Computed values

Formula & Space group & Functional & Result \\
\hline
Mg$_2$RuSn & P6$_3$/mmc & r2SCAN meta-GGA & E$_f$ -0.18 eV/atom \\
ScZn$_8$ & I4/mmm & r2SCAN meta-GGA & scandium 3d occupation number per atom 2.6; Sc 3d-band center vs. E$_F$ (occupied states) -1.86 eV; zinc 3d occupation number per atom 10; Zn 3d-band center vs. E$_F$ (occupied states) -7.85 eV \\
LaMg$_4$Cu & P-62m & r2SCAN meta-GGA & average partial charge on lanthanum by Bader partitioning 1.01 e; average partial charge on magnesium by Bader partitioning 0.49 e; average partial charge on copper by Bader partitioning -2.97 e \\
vacancy-ordered double perovskite Cs$_2$HfBr$_6$ & Fm-3m & r²SCAN+rVV10 & average Bader volume of Cs 37.2 Å3; average Bader volume of Hf 12.4 Å3; average Bader volume of Br 37.4 Å3 \\
Ca4MgAu & F-43m & r2SCAN meta-GGA & E$_f$ -0.37 eV/atom \\
TiNiCuIn & F-43m & r2SCAN meta-GGA & average Bader volume of Ti 10.5 Å3; average Bader volume of Ni 15.4 Å3; average Bader volume of Cu 14.3 Å3; average Bader volume of In 17.2 Å3 \\
ScPdGa & Pnma & r2SCAN meta-GGA & compression modulus 115 GPa \\
MgRu2Ga2 & P4/mbm & r2SCAN meta-GGA & spectral width of the indefinite-permittivity range 0.00 eV; mean imaginary part of the interband dielectric function from 800 to 2500 nm 37 \\